Cu2ZnGeSe4 (001)/SrTiO3 (100) was studied in r2SCAN+rVV10, where its work of separation equals 0.918 J/m², its shortest distance across equals 1.92 Å and its interface dipole equals -0.201 eV. Within r2SCAN+rVV10, GaSb (110)/MgSc2S4 (110) is found to have a work of separation of 0.627 J/m², a shortest distance across of 2.33 Å and an interface dipole of 0.00709 eV. Within r2SCAN+rVV10 with HSE06 band edges, AgScSe2 (0001) with an Ag2SO4 (111) overlayer is found to have a valence offset (film less substrate) of -1.40 eV and a conduction offset (film less substrate) of 0.412 eV. NbSi2 on BP(001) was studied in r2SCAN with HSE06 band edges (remark: this method failed a lab check: a barrier's change between two contacts on one III–V crystal; this method failed a lab check: a barrier's change between two nitrides or other such compounds on Si or Ge), where its electron barrier equals 1.21 eV and its hole barrier equals 0.738 eV. 1L-LaOI/1L-PtO2 was studied in r2SCAN+rVV10 with HSE06 band edges, where its electron barrier from the lower sheet into the upper equals 2.27 eV. Within r2SCAN+rVV10 with HSE06 band edges, MgB7 (011) contacted by Pt (111) (remark: this method failed a lab check: a barrier's change between two metals on one substrate) is found to have an electron barrier of 1.32 eV and a hole barrier of 0.830 eV. InSe on Mo0.5W0.5S2 was studied in r2SCAN+rVV10, where its binding energy equals 14.4 meV/Å², its spacing equals 3.45 Å and its interface dipole equals 0.0149 eV. Within DFT (r2SCAN), the (001) surface of Hf2ZnN (Cmcm) is found to have a work function of 3.51 eV. the Pb0.5Ca0.5ZrO3/Pb0.5Ba0.5ZrO3 heterojunction, pseudomorphic on PbHfO3(001) was studied in a dielectric-dependent hybrid + SOC, where its hole barrier from the first layer into the second equals 0.429 eV, its theoretical first layer's gap equals 4.36 eV and its theoretical second layer's gap equals 4.24 eV. Within r2SCAN+rVV10, Fm-3m Au(110) on P21/c TlAsS2(001), fit 2 is found to have a shortest distance across of 2.43 Å and an interface dipole of 1.07 eV. Within r2SCAN+rVV10, TiN (001) on baddeleyite-structured HfO2 (−111) (remark: this method failed a lab check: a work of adhesion's change between two substrates) is found to have a work of separation of 1.47 J/m², a work of adhesion (at most twice the metal's surface energy) of 1.47 J/m² and a contact angle of 100 degrees. Within r2SCAN+rVV10 with HSE06 band edges, GdNbO4 (010) contacted by ThTe (110) (remark: this method failed a lab check: a barrier's change between two metals on one substrate; 4f levels left out) is found to have an electron barrier of 0.498 eV and a hole barrier of 4.69 eV. Within r2SCAN+rVV10, BL Ti2SbTe2 (remark: this method failed a lab check: work of separation) is found to have a work of separation of 0.388 J/m². Within r2SCAN+rVV10, YGa2 (10-11)/MgAs4 (101) (remark: this method failed a lab check: work of separation) is found to have a work of separation of 1.21 J/m². an amorphous SiO2–HfO2 dielectric stack incorporating a layer of Nb–Be–O with cation fractions of 75% Nb and 25% Be was studied in DFT (r2SCAN) (remark: a learned potential made the glass), where its threshold shift equals -0.161 V, its added thickness equals 2.82 Å and its energy per cation from its crystalline oxide equals 0.169 eV. Within r2SCAN+rVV10, Al (100)/RbTbSe2 (10-14), lattice match 2 (remark: this method failed a lab check: work of separation) is found to have a work of separation of 0.481 J/m². TbAs (100)/NaO (10-10) was studied in r2SCAN+rVV10 (remark: this method failed a lab check: work of separation), where its work of separation equals 0.993 J/m². Within r2SCAN+rVV10 with HSE06 band edges, Cmc21 Sr2Nb2O7(010) on Pnnm InS(010) is found to have a valence offset (film less substrate) of -2.64 eV and a conduction offset (film less substrate) of -0.472 eV. TmIn3 (110)/YScO3 (100) was studied in r2SCAN+rVV10 (remark: this method failed a lab check: work of separation), where its work of separation equals 1.43 J/m². CuPd (110) on W2C (111) was studied in r2SCAN+rVV10, where its work of separation equals 3.42 J/m², its work of adhesion (at most twice the metal's surface energy) equals 3.42 J/m², its contact angle equals 41.1 degrees and its spacing equals 1.69 Å. Within r2SCAN+rVV10 with HSE06 band edges, Ir (111) on SnO2-ended BaSnO3 (001) is found to have an electron barrier of 0.253 eV. KAuO2 (010)/MgO (100) was studied in r2SCAN+rVV10, where its shortest distance across equals 2.18 Å. Te (10-10)/Li3As (10-11) was studied in r2SCAN+rVV10, where its work of separation equals 0.723 J/m², its shortest distance across equals 2.71 Å and its interface dipole equals 1.76 eV. Within r2SCAN+rVV10, I41/a BaWO4(101) on I-42d SiO2(110) is found to have a shortest distance across of 1.60 Å and an interface dipole of -1.79 eV. Within r2SCAN+rVV10, BaNbO3 (100)/NbIr3 (100) is found to have a work of separation of 4.50 J/m², a shortest distance across of 2.39 Å and a contact potential of -2.78 eV. BP (100)/AlN (10-10), lattice match 3 was studied in r2SCAN+rVV10, where its shortest distance across equals 1.70 Å. Within r2SCAN+rVV10, cubic NbN (100)/Bi12SiO20 (100) (remark: this method failed a lab check: work of separation) is found to have a work of separation of 1.87 J/m². Pd7Se2 (001)/ZnO (11-20) was studied in r2SCAN+rVV10, where its shortest distance across equals 2.08 Å and its interface dipole equals -0.260 eV. Li on Ge (111) was studied in DFT (r2SCAN), where its interface energy equals -1.50 J/m². Within r2SCAN+rVV10, Na2S (111)/hexagonal BN (0001) is found to have a work of separation of 0.254 J/m², a shortest distance across of 2.91 Å and an interface dipole of -0.0873 eV. Within r2SCAN with HSE06 band edges, Cr3Hf on amorphous ZrO2 (remark: a learned potential made the glass; doubtful) is found to have a hole barrier of 4.07 eV. the GaSb/Al0.875Ga0.125As0.125Sb0.875 heterojunction, pseudomorphic on GaSb(001) was studied in HSE06 + SOC, where its electron barrier from the first layer into the second equals 0.409 eV, its hole barrier from the first layer into the second equals 0.456 eV, its theoretical first layer's gap equals 0.589 eV and its theoretical second layer's gap equals 1.45 eV.